First-principles data

TiMo4Al3 (space group I4/mmm) by LDA (remark: doubtful: it includes the strain energy of another functional's geometry) → formation enthalpy -0.12 eV per atom
Pb5SnS4Se2 (space group P-3m1) by PBEsol → formation enthalpy -0.53 eV per atom